* Ba2PtAl2 (R-3m, rhombohedral): r2SCAN meta-GGA DOS(EF) (with SOC) 0.61 per eV per atom
* Mg2Ga2Se5 (P-3m1): HSE06 + spin-orbit coupling ratio of electrical conductivity to relaxation time at 600 K without doping 2.4e-05 ×10¹⁸ per Ω m s
* Ca4CuAu (C2/c): r2SCAN meta-GGA size of the Au NMR quadrupolar coupling CQ 184 MHz, highest ν_NQR(Au) 92.2 MHz
* CsAu(SO4)2 (P21/c, monoclinic): r2SCAN meta-GGA size of the Au NMR quadrupolar coupling CQ 30.6 MHz, highest ν_NQR(Au) 16.5 MHz